When PbPdSr4 in Pmn21 is calculated with DFT (PBE), the longest distance from Pb to its first shell of neighbours is 3.860 Å.

When PbSi5Sn2 in Cmm2 (+2% (001) biaxial strain) is calculated with DFT (r2SCAN), the longest distance from Pb to its first shell of neighbours is 2.785 Å and the strain normal to the (001) plane is -1.670 %.

We ran rev-vdW-DF2 on lead bromide (PbBr2) in Pnma and found that its longest distance from Pb to its first shell of neighbours is 3.060 Å.

We ran DFT (PBEsol) on O6Pb2ScTa in Pmm2 and found that its longest distance from Pb to its first shell of neighbours is 2.658 Å.

When silver plumbite (Ag2PbO2) in C2/c (uniaxially strained by -3% along [100]) is calculated with DFT (PBE), the longest distance from Pb to its first shell of neighbours is 2.488 Å and the mean transverse strain is 1.151 %.

We ran r²SCAN+rVV10 on PbGe3Se4 in Pm (+1.5% biaxial strain in the (001) plane) and found that its longest distance from Pb to its first shell of neighbours is 3.547 Å and its strain normal to the (001) plane is -0.660 %.

When O9Pb3Ti2Zr in Pmm2 (-2% (100) biaxial strain) is calculated with DFT (r2SCAN), the longest distance from Pb to its first shell of neighbours is 2.892 Å and the strain normal to the (100) plane is 1.546 %.

When O9Pb3Sn2Ti in Pm (-0.8% (001) biaxial strain) is calculated with DFT (PBEsol), the longest distance from Pb to its first shell of neighbours is 2.757 Å and the strain normal to the (001) plane is 0.813 %.

We ran DFT (PBEsol) on SrPbTi2O6 in Pmm2 (+2.4% biaxial strain in the (100) plane) and found that its longest distance from Pb to its first shell of neighbours is 2.542 Å and its strain normal to the (100) plane is -1.516 %.

When AgPbPt in Imma is calculated with DFT-LDA, the longest distance from Pb to its first shell of neighbours is 3.451 Å.

We ran r²SCAN+rVV10 on BiNbO6Pb2 in Pmm2 (at 6 GPa) and found that its longest distance from Pb to its first shell of neighbours is 2.769 Å and its change in volume is -8.241 %.

We ran DFT (PBE) on O13Pb4Sb2Ti2 in Imm2 (+0.75% (100) biaxial strain) and found that its longest distance from Pb to its first shell of neighbours is 2.999 Å and its strain normal to the (100) plane is -0.478 %.

When LaLiP2Pb in Pmmm is calculated with DFT (PBE), the longest distance from Pb to its first shell of neighbours is 2.971 Å.

When PbRuO4 in Cmmm is calculated with DFT (PBE), the longest distance from Pb to its first shell of neighbours is 2.278 Å.

We ran DFT (PBE) on O9Pb3SnTi2 in Pmm2 and found that its longest distance from Pb to its first shell of neighbours is 2.908 Å.

We ran DFT (PBEsol) on SiPbN2F2 in Cmmm (at 2.5 GPa) and found that its longest distance from Pb to its first shell of neighbours is 2.013 Å and its change in volume is -1.605 %.

We ran DFT-LDA on Cs2PbSnI6 in Pmc21 (+0.75% biaxial strain in the (001) plane) and found that its longest distance from Pb to its first shell of neighbours is 3.318 Å and its strain normal to the (001) plane is -0.875 %.

When Pb2Si in Imm2 (uniaxially strained by +1.5% along [100]) is calculated with DFT (r2SCAN), the longest distance from Pb to its first shell of neighbours is 2.997 Å and the mean transverse strain is -0.437 %.

We ran DFT (PBEsol) on scrutinyite (lead dioxide) and found that its longest distance from Pb to its first shell of neighbours is 2.242 Å.

We ran DFT (PBEsol) on Pb2ZrTiO6 in Amm2 and found that its longest distance from Pb to its first shell of neighbours is 2.979 Å.

We ran DFT (PBE) on Pb2HfTiO6 in Pmm2 (-1.6% biaxial strain in the (001) plane) and found that its longest distance from Pb to its first shell of neighbours is 2.889 Å and its strain normal to the (001) plane is 4.025 %.

When GePbSiSn in Pmm2 is calculated with DFT (PBEsol), the longest distance from Pb to its first shell of neighbours is 2.710 Å.

We ran DFT (r2SCAN) on PbPd2O3 in Cmmm (at 8 GPa) and found that its longest distance from Pb to its first shell of neighbours is 2.636 Å and its change in volume is -8.802 %.

We ran DFT (PBEsol) on PbS2O5 in P21/c (+2% biaxial strain in the (001) plane) and found that its longest distance from Pb to its first shell of neighbours is 3.242 Å and its strain normal to the (001) plane is -0.068 %.